Computed values

MgZn3GaAsSe4 (R3m, no. 160), bands: hse06, direction: fastest, kelvin: 300, field: 100, length: 50 by ensemble Monte Carlo (on r2SCAN's valleys corrected by HSE06) => average electron velocity over the first 50 nm at 100 kV/cm 3.83 10⁷ cm/s, longitudinal electron mobility (∥ E, Monte Carlo) 1300 cm² V⁻¹ s⁻¹
NiAs-type MgTe, bands: hse06, direction: fastest, kelvin: 300, field: 100, length: 50 by ensemble Monte Carlo (on r2SCAN's valleys corrected by HSE06) (remark: with couplings borrowed from higher states) => average electron velocity over the first 50 nm at 100 kV/cm 1.52 10⁷ cm/s, longitudinal electron mobility (∥ E, Monte Carlo) 230 cm² V⁻¹ s⁻¹
MgIn4P4Te (Imm2, no. 44), bands: hse06, direction: fastest, kelvin: 300, field: 100, length: 50 by ensemble Monte Carlo (on r2SCAN's valleys corrected by HSE06) => average electron velocity over the first 50 nm at 100 kV/cm 4.38 10⁷ cm/s, longitudinal electron mobility (∥ E, Monte Carlo) 2500 cm² V⁻¹ s⁻¹
MgCdSn2P4 (I-4, no. 82), bands: hse06, direction: fastest, kelvin: 300, field: 100, length: 50 by ensemble Monte Carlo (on r2SCAN's valleys corrected by HSE06) => average electron velocity over the first 50 nm at 100 kV/cm 3.34 10⁷ cm/s, longitudinal electron mobility (∥ E, Monte Carlo) 2500 cm² V⁻¹ s⁻¹